Simulation summary

With r2SCAN+D3(BJ), we obtain for antimony at the tin position (Sb$_{\mathrm{Sn}}$) in ZrSnS$_2$Se$_2$ (P-3m1) (1 of 4 replaced) (remark: doubtful: the moment doesn't fit the electron count, so bands are partly filled on this k-mesh) a total magnetic moment per cell of 0.556 μ_B and a maximum atom-resolved spin moment of 0.089 μ_B.

With r²SCAN, we obtain for a neutral silver vacancy (V$_{\mathrm{Ag}}$) (site 1 of 2) in Ag$_2$TlBiCl$_6$ (R3) (supercell of 30 atoms) (remark: doubtful: the moment doesn't fit the electron count, so bands are partly filled on this k-mesh) a total magnetic moment per cell of 0.643 μ_B and a maximum atom-resolved spin moment of 0.142 μ_B.